Computed values

anisotropic Eliashberg theory in r2SCAN predicts that NbV₂ (Fd3̄m, No. 227) (spin-orbit: if heavy) has a superconducting transition temperature from anisotropic Eliashberg theory in r2SCAN, including any correction for spin-orbit coupling of 16.9 K. anisotropic Eliashberg theory in r2SCAN gives Nb₂H₃ (Fdd2, No. 43) (spin-orbit: if heavy) a superconducting transition temperature from anisotropic Eliashberg theory in r2SCAN, including any correction for spin-orbit coupling of 14.0 K. anisotropic Eliashberg theory in r2SCAN gives Mg₆In₂N (P4/mmm, No. 123) a superconducting transition temperature from anisotropic Eliashberg theory in r2SCAN, including any correction for spin-orbit coupling of 0.0 K. anisotropic Eliashberg theory in r2SCAN predicts that Sc₂Rh₆B (Fm3̄m, No. 225) has a superconducting transition temperature from anisotropic Eliashberg theory in r2SCAN, including any correction for spin-orbit coupling of 0.0 K.